{"formula": "SrBiO3", "sg": "P21/c", "xc": "r2SCAN meta-GGA", "mean atoms-in-molecules (AIM) basin volume for Sr [Å3]": 17.0, "mean atoms-in-molecules (AIM) basin volume for Bi [Å3]": 14.9, "mean atoms-in-molecules (AIM) basin volume for O [Å3]": 15.2}
{"formula": "ordered SrIn0.5Al0.5", "sg": "P4/mmm", "xc": "r2SCAN meta-GGA", "mean atoms-in-molecules (AIM) basin volume for Sr [Å3]": 21.7, "mean atoms-in-molecules (AIM) basin volume for In [Å3]": 43.9, "mean atoms-in-molecules (AIM) basin volume for Al [Å3]": 41.3}
{"formula": "FePd3", "sg": "Imm2", "xc": "r2SCAN meta-GGA", "mean atoms-in-molecules (AIM) basin volume for Fe [Å3]": 10.8, "mean atoms-in-molecules (AIM) basin volume for Pd [Å3]": 15.7}
{"formula": "CaN2Br2", "sg": "C2/m", "xc": "r2SCAN+rVV10", "mean atoms-in-molecules (AIM) basin volume for Ca [Å3]": 13.7, "mean atoms-in-molecules (AIM) basin volume for N [Å3]": 19.6, "mean atoms-in-molecules (AIM) basin volume for Br [Å3]": 41.5}
{"formula": "Pb2LaF11", "sg": "Ibam", "xc": "r2SCAN meta-GGA", "mean atoms-in-molecules (AIM) basin volume for Pb [Å3]": 12.4, "mean atoms-in-molecules (AIM) basin volume for La [Å3]": 17.8, "mean atoms-in-molecules (AIM) basin volume for F [Å3]": 15.3}
{"formula": "C10H9F2N3O", "sg": "P-1", "xc": "r2SCAN+rVV10", "mean atoms-in-molecules (AIM) basin volume for C [Å3]": 9.0, "mean atoms-in-molecules (AIM) basin volume for H [Å3]": 6.3, "mean atoms-in-molecules (AIM) basin volume for O [Å3]": 18.4, "mean atoms-in-molecules (AIM) basin volume for N [Å3]": 12.1, "mean atoms-in-molecules (AIM) basin volume for F [Å3]": 14.7}
{"formula": "CsHf2Br9", "sg": "P2/c", "xc": "r2SCAN+rVV10", "mean atoms-in-molecules (AIM) basin volume for Cs [Å3]": 38.6, "mean atoms-in-molecules (AIM) basin volume for Hf [Å3]": 12.6, "mean atoms-in-molecules (AIM) basin volume for Br [Å3]": 36.9}
{"formula": "bismuth zinc titanate (Bi2ZnTiO6)", "sg": "P4mm", "xc": "r2SCAN+rVV10", "mean atoms-in-molecules (AIM) basin volume for Bi [Å3]": 19.1, "mean atoms-in-molecules (AIM) basin volume for Zn [Å3]": 9.6, "mean atoms-in-molecules (AIM) basin volume for Ti [Å3]": 7.3, "mean atoms-in-molecules (AIM) basin volume for O [Å3]": 13.0}
{"formula": "BaSrPd2Al4", "sg": "Amm2", "xc": "r2SCAN meta-GGA", "mean atoms-in-molecules (AIM) basin volume for Ba [Å3]": 28.5, "mean atoms-in-molecules (AIM) basin volume for Sr [Å3]": 21.6, "mean atoms-in-molecules (AIM) basin volume for Pd [Å3]": 33.9, "mean atoms-in-molecules (AIM) basin volume for Al [Å3]": 17.9}
{"formula": "SrCaMnSe3", "sg": "Cmcm", "xc": "r2SCAN+rVV10", "mean atoms-in-molecules (AIM) basin volume for Sr [Å3]": 20.0, "mean atoms-in-molecules (AIM) basin volume for Ca [Å3]": 13.5, "mean atoms-in-molecules (AIM) basin volume for Mn [Å3]": 14.2, "mean atoms-in-molecules (AIM) basin volume for Se [Å3]": 36.3}
{"formula": "InRh2Te3", "sg": "P-3m1", "xc": "r2SCAN meta-GGA", "mean atoms-in-molecules (AIM) basin volume for In [Å3]": 21.9, "mean atoms-in-molecules (AIM) basin volume for Rh [Å3]": 18.9, "mean atoms-in-molecules (AIM) basin volume for Te [Å3]": 28.0}
{"formula": "Li2CeN2", "sg": "P-3m1", "xc": "r2SCAN meta-GGA", "mean atoms-in-molecules (AIM) basin volume for Li [Å3]": 3.3, "mean atoms-in-molecules (AIM) basin volume for Ce [Å3]": 16.6, "mean atoms-in-molecules (AIM) basin volume for N [Å3]": 18.5}
{"formula": "Ca4C3S", "sg": "R3m", "xc": "r2SCAN+rVV10", "mean atoms-in-molecules (AIM) basin volume for Ca [Å3]": 20.8, "mean atoms-in-molecules (AIM) basin volume for C [Å3]": 17.5, "mean atoms-in-molecules (AIM) basin volume for S [Å3]": 34.3}
{"formula": "La5Ag2Au", "sg": "I4/mcm", "xc": "r2SCAN meta-GGA", "mean atoms-in-molecules (AIM) basin volume for La [Å3]": 28.7, "mean atoms-in-molecules (AIM) basin volume for Ag [Å3]": 31.0, "mean atoms-in-molecules (AIM) basin volume for Au [Å3]": 38.0}
{"formula": "SrHgGeSe4", "sg": "Ama2", "xc": "r2SCAN+rVV10", "mean atoms-in-molecules (AIM) basin volume for Sr [Å3]": 20.0, "mean atoms-in-molecules (AIM) basin volume for Hg [Å3]": 25.2, "mean atoms-in-molecules (AIM) basin volume for Ge [Å3]": 15.0, "mean atoms-in-molecules (AIM) basin volume for Se [Å3]": 33.2}
{"formula": "C10H10Cl2N2OS", "sg": "P-1", "xc": "r2SCAN+rVV10", "mean atoms-in-molecules (AIM) basin volume for C [Å3]": 9.1, "mean atoms-in-molecules (AIM) basin volume for H [Å3]": 5.5, "mean atoms-in-molecules (AIM) basin volume for O [Å3]": 17.6, "mean atoms-in-molecules (AIM) basin volume for N [Å3]": 13.6, "mean atoms-in-molecules (AIM) basin volume for S [Å3]": 29.4, "mean atoms-in-molecules (AIM) basin volume for Cl [Å3]": 29.8}
{"formula": "VWNi6", "sg": "Pmm2", "xc": "r2SCAN meta-GGA", "mean atoms-in-molecules (AIM) basin volume for V [Å3]": 9.2, "mean atoms-in-molecules (AIM) basin volume for W [Å3]": 13.3, "mean atoms-in-molecules (AIM) basin volume for Ni [Å3]": 11.2}
{"formula": "Sr2Ca2Pd15", "sg": "R-3m", "xc": "r2SCAN meta-GGA", "mean atoms-in-molecules (AIM) basin volume for Sr [Å3]": 18.2, "mean atoms-in-molecules (AIM) basin volume for Ca [Å3]": 12.3, "mean atoms-in-molecules (AIM) basin volume for Pd [Å3]": 18.9}
{"formula": "CoAu2F8", "sg": "C2/m", "xc": "r2SCAN+U+rVV10", "mean atoms-in-molecules (AIM) basin volume for Co [Å3]": 7.6, "mean atoms-in-molecules (AIM) basin volume for Au [Å3]": 16.2, "mean atoms-in-molecules (AIM) basin volume for F [Å3]": 12.6}
{"formula": "La4P3Se", "sg": "Cmmm", "xc": "r2SCAN+rVV10", "mean atoms-in-molecules (AIM) basin volume for La [Å3]": 22.6, "mean atoms-in-molecules (AIM) basin volume for P [Å3]": 32.8, "mean atoms-in-molecules (AIM) basin volume for Se [Å3]": 33.0}
{"formula": "Sc2B3C", "sg": "Pmm2", "xc": "r2SCAN meta-GGA", "mean atoms-in-molecules (AIM) basin volume for Sc [Å3]": 9.3, "mean atoms-in-molecules (AIM) basin volume for B [Å3]": 8.5, "mean atoms-in-molecules (AIM) basin volume for C [Å3]": 12.6}
{"formula": "Ti2ZnGa3", "sg": "Cmmm", "xc": "r2SCAN meta-GGA", "mean atoms-in-molecules (AIM) basin volume for Ti [Å3]": 11.4, "mean atoms-in-molecules (AIM) basin volume for Zn [Å3]": 15.2, "mean atoms-in-molecules (AIM) basin volume for Ga [Å3]": 17.7}
{"formula": "MgCoO3", "sg": "Pnma", "xc": "r2SCAN+U", "mean atoms-in-molecules (AIM) basin volume for Mg [Å3]": 4.5, "mean atoms-in-molecules (AIM) basin volume for Co [Å3]": 6.7, "mean atoms-in-molecules (AIM) basin volume for O [Å3]": 10.9}
{"formula": "NaSmS2", "sg": "R-3m", "xc": "r2SCAN meta-GGA", "mean atoms-in-molecules (AIM) basin volume for Na [Å3]": 9.5, "mean atoms-in-molecules (AIM) basin volume for Sm [Å3]": 17.6, "mean atoms-in-molecules (AIM) basin volume for S [Å3]": 33.9}